Computed values

an antiparallel bilayer of H-MoTe2 midway between AbA BaB and AbA CbC stacking (site letters run upward through the stack, cations lowercase and anions uppercase) was studied in r2SCAN+rVV10 (remark: not checked against measurements), where its stacking energy relative to AbA BaB equals 34.33 meV per unit cell and its vdW gap d_vdW (atomic plane to atomic plane) equals 3.727 Å.